At the DD-RSH-CAM level, a Si dopant on a Zn site in MgZn3Se4 (P-43m, #215) (an ordered alloy) shows a shortest Si–Se bond length, q = +2 of 2.29 Å, a Si off-site displacement, q = +2 of 0.02 Å, a shortest Si–Se bond length, q = 0 of 2.39 Å and a Si off-site displacement, q = 0 of 1.56 Å.